{"formula": "LaB3O6", "sg": "R3", "case": "temperature: 300", "xc": "r2SCAN meta-GGA", "κ_L along c at 300 K (r2SCAN-BTE) [W m⁻¹ K⁻¹]": 16.88}
{"formula": "Na2O", "sg": "Fm-3m", "case": "temperature: 300", "xc": "r2SCAN meta-GGA", "κ_L along c at 300 K (r2SCAN-BTE) [W m⁻¹ K⁻¹]": 9.94}
{"formula": "Be6TiGe2O12", "sg": "P-1", "case": "temperature: 300", "xc": "r2SCAN meta-GGA", "κ_L along c at 300 K (r2SCAN-BTE) [W m⁻¹ K⁻¹]": 19.99, "r2SCAN-calculated κ_ph/CLTE at T = 300 K [MW/m]": 7.54}
{"formula": "Mg2Pt3O8", "sg": "P6_3mc", "case": "temperature: 300", "xc": "r2SCAN meta-GGA", "κ_L along c at 300 K (r2SCAN-BTE) [W m⁻¹ K⁻¹]": 7.35}
{"formula": "ErOCl", "sg": "R-3m", "case": "temperature: 300", "xc": "r2SCAN+rVV10", "κ_L along c at 300 K (r2SCAN-BTE) [W m⁻¹ K⁻¹]": 1.41}
{"formula": "Ag2ZnSiTe4", "sg": "I-4", "case": "temperature: 300", "xc": "r2SCAN+rVV10", "κ_L along c at 300 K (r2SCAN-BTE) [W m⁻¹ K⁻¹]": 0.98}
{"formula": "Ba2AuP", "sg": "Fm-3m", "case": "temperature: 300", "xc": "r2SCAN meta-GGA", "κ_L along c at 300 K (r2SCAN-BTE) [W m⁻¹ K⁻¹]": 1.17}
{"formula": "CuSbTeSe", "sg": "Pnma", "case": "temperature: 300", "xc": "r2SCAN+rVV10", "κ_L along c at 300 K (r2SCAN-BTE) [W m⁻¹ K⁻¹]": 0.51}
{"formula": "HfTiSnO6", "sg": "P4_2nm", "case": "temperature: 300", "xc": "r2SCAN meta-GGA", "κ_L along c at 300 K (r2SCAN-BTE) [W m⁻¹ K⁻¹]": 8.67}
{"formula": "Rb2CdZn2Sn2Sb6", "sg": "I-42m", "case": "temperature: 300", "xc": "r2SCAN meta-GGA", "κ_L along c at 300 K (r2SCAN-BTE) [W m⁻¹ K⁻¹]": 0.96}
{"formula": "Ag3Cd3Ga11Te20", "sg": "R3", "case": "temperature: 300", "xc": "r2SCAN+rVV10", "κ_L along c at 300 K (r2SCAN-BTE) [W m⁻¹ K⁻¹]": 0.24}
{"formula": "MgZn4S5", "sg": "I-4", "case": "temperature: 300", "xc": "r2SCAN+rVV10", "κ_L along c at 300 K (r2SCAN-BTE) [W m⁻¹ K⁻¹]": 20.46}
{"formula": "CaMg(TeO3)2", "sg": "P21/c", "case": "temperature: 300", "xc": "r2SCAN meta-GGA", "κ_L along c at 300 K (r2SCAN-BTE) [W m⁻¹ K⁻¹]": 4.48}
{"formula": "BeSnP2", "sg": "I-42d", "case": "temperature: 300", "xc": "r2SCAN+rVV10", "κ_L along c at 300 K (r2SCAN-BTE) [W m⁻¹ K⁻¹]": 32.59}
{"formula": "ZnBeP2ON4", "sg": "Cmc2_1", "case": "temperature: 300, grain: 20", "xc": "r2SCAN meta-GGA", "κ_L along c at 300 K (r2SCAN-BTE) [W m⁻¹ K⁻¹]": 26.81}
{"formula": "ScSbS3", "sg": "Pnma", "case": "temperature: 300", "xc": "r2SCAN+rVV10", "κ_L along c at 300 K (r2SCAN-BTE) [W m⁻¹ K⁻¹]": 1.57}